Computed values

When copper on a lattice site (CuC) in cubic diamond (C) (total spin moment of 3 μB in the 0 charge state and 2 μB in the -1 charge state) is calculated with DD-r2SCAN (remark: such values missed their lab check), the relaxation energy in charge state 0, from the equilibrium geometry of charge state -1 is 0.20 eV, the Huang–Rhys factor in charge state 0, starting from the geometry of charge state -1 is 4.2, the effective phonon frequency ħΩ for charge state 0 in the 0/-1 configuration coordinate diagram is 47 meV, the relaxation energy in charge state -1, from the equilibrium geometry of charge state 0 is 0.18 eV, the Huang–Rhys factor in charge state -1, starting from the geometry of charge state 0 is 4.0 and the effective phonon frequency ħΩ for charge state -1 in the 0/-1 configuration coordinate diagram is 45 meV.